DFT results

Task: estimate the DFT-r2SCAN result for GaI3O9 (No. 173).
Answer: formation enthalpy -0.62 eV per atom

Task: estimate the DFT-r2SCAN result for RbC3O3 (No. 12).
Answer: formation enthalpy -1.01 eV per atom

Q: What does DFT-r2SCAN give for Sr2As2O7 (No. 12)?
A: The formation enthalpy is -2.24 eV per atom.

Q: What does DFT-r2SCAN give for Al5Hf2Li (No. 55)?
A: The formation enthalpy is -0.40 eV per atom.